the reaction of TiI4 with PH3 to form Ti(PH2)I3 and HI in the gas phase was studied in PBE0-D3(BJ)//ωB97X-D3(BJ) (remark: the same calculation in ωB97M-V missed its lab check on transition metals' reaction enthalpies), where its enthalpy of reaction at 298 K equals 109.1 kJ mol⁻¹. Within harmonic transition-state theory on rev-vdW-DF2, the reaction Al(EtCp)I2* → AlI2* + (EtCp)* on Al/Co-terminated CoAl(110) (remark: this method missed its lab check on barriers; a bond is so stretched that an adsorbate may be little more than its pieces; an adsorbate's ring lies on the surface, and has nearly left its metal; the program warned about an electronic state; the barrier may be far too high, as the path may not begin at the reactant's lowest pose) is found to have a log₁₀ of the forward rate constant kf (s⁻¹) at 200 °C of -0.4, a log₁₀ of the forward rate constant kf (s⁻¹) at 300 °C of 2.1 and a log₁₀ of the forward rate constant kf (s⁻¹) at 400 °C of 3.9. Within DFT-HSE06, N on O's site near the interface of amorphous HfO2 on amorphous InGaZn4O7 (1.7 Å into the amorphous HfO2 from interface 2, at a site bonded to 3 Hf) (remark: one site in one model; this method missed its lab check) is found to have an isotropic 14N hyperfine splitting constant of the atom bearing the most spin density, in the 0 charge state of 19.9 MHz. hydrogen interstitial near the interface between orthorhombic Hf0.5Zr0.5O2(100) and amorphous Al2O3 (0.1 Å into the amorphous Al2O3 from interface 1, bonded to 1 O at charge +1, bonded to 2 Al at charge -1) was studied in HISS (remark: one site in one model; the H stays a proton, with its electrons on the stack's own atoms; its depth differs with its charge; the same calculation in HSE06 missed its lab check), where its U_eff (q = 0) equals -2.21 eV. Within r²SCAN+rVV10 with HSE06 band edges, C on Cd's site in Mg3CdTe4 [P-43m] (an ordered alloy, with the pure elements as reservoirs) (remark: not checked against measurements) is found to have a formation energy with the Fermi level at midgap of 6.11 eV and a defect charge state q (EF at midgap) of 0.00 e. Within DFT (LDA), a bilayer of ZrSSe (Se-Zr-S from the bottom) on SnSe2 in AbC BaC stacking (sites lettered from the bottom, anions in capitals, strained to a common lattice) (remark: not checked against measurements) is found to have a VBM energy with the top-side vacuum level set to zero of -5.996 eV and a conduction band minimum relative to the top vacuum level of -5.413 eV. Within r²SCAN on r²SCAN+rVV10 geometries, a surface Ta atom (bonded to 5 N, and to Si of the adsorbate; 0.5 Å below the adsorbate-free surface's top heavy atom) beside intact adsorbed SiHCl3 on structurally distorted (100)-oriented cubic TaN with a bare surface (coverage 0.65 per nm²) (remark: the thin slab distorts; the surface is metastable, as it has a lower form; partly dissociated, with a bond stretched by over 18%; at best metastable, as a reacted form is lower) is found to have a Bader atomic charge q(Ta) in the electronic ground state of 1.75 e and a Bader charge of Ta with the core hole (hole charge included) of 1.23 e. Within ωB97M-V//r²SCAN+rVV10, the ligand transfer F* + Al(CH3)3 → CH3* + AlF(CH3)2, which hands CH3 to a top Mg atom (originally bonded to 5 F; already with 1 CH3 in place of as many F) on MgF2(110) (1.58 nm² cell) (remark: not checked against measurements; the product has a lower form) is found to have a ΔE_rxn (separated reactants → separated products) of 1.98 eV. Within r²SCAN+rVV10 with PBEsol's Born charges and ε∞, anatase-type TiO2 with 4 substitutional V and 1 vacancy, all on the Ti sublattice, per 12-formula-unit cell (lowest arrangement found, stress-free, space group P1, the ideal anatase cell's axes a ≤ b, single domain at 0 K and fixed strain) (remark: this method missed its lab check; the cell is polar, so this may be a frozen ferroelectric's response) is found to have an a-axis relative permittivity between −1 and +1 MV/cm of 63.3, a field-induced polarization along a at 1 MV/cm (stiffer sense) of 5.33 μC cm⁻², an energy storage density (ESD) at 1 MV/cm in the stiffer of the ±a directions of 2.54 J/cm³, a field-induced polarization along a at 1 MV/cm (softer sense) of 5.70 μC cm⁻² and a capacitive energy density at an a-axis electric field of 1 MV/cm with the softer polarity of 2.73 J/cm³. A defect pair of scandium incorporated on the hafnium sublattice and tin incorporated on the hafnium sublattice (Sc_Hf–Sn_Hf) in monoclinic HfO2 (charge 0, spin 1/2, about C1 symmetry, nucleus: O with 3 Hf at 2.04 to 2.19 Å, 2.69 Å from the atom with the most spin) was studied in DFT-HSE06, where its smallest-magnitude principal value of the ¹⁷O hyperfine tensor equals -1.10 MHz, its ¹⁷O A-tensor eigenvalue of intermediate magnitude equals -1.55 MHz, its largest-magnitude principal value of the ¹⁷O hyperfine tensor equals -31.8 MHz and its core-polarization contribution to the ¹⁷O isotropic hyperfine coupling constant equals 8.51 MHz. Within DFT-HSE06, fluorine substituting for oxygen in amorphous gallium zinc oxide with Ga:Zn = 5:1 (at an O site originally bonded to Ga at 1.84 Å, Ga at 1.86 Å, Zn at 2.03 Å) (remark: a learned potential made the glass; not checked against measurements; one site in one model; one of its charges may have a lower form; the ion has left its site, so it's more like an interstitial near a neutral vacancy; it settled at another place or with other bonds) is found to have a (+1/−1) charge transition level below the CBM of 0.06 eV. Within rev-vdW-DF2, SiH2Cl/Si-covered δ-Ni2Si(100) (b < a < c, Ni-terminated, 13.4 Si/nm²) (1.05 nm² cell) (remark: the surface itself rearranges) is found to have a Bader net charge Q_ads of -0.06 e, a change in work function due to adsorption of -0.15 eV and an ω_max of the adsorbate (harmonic) of 2158 cm^-1.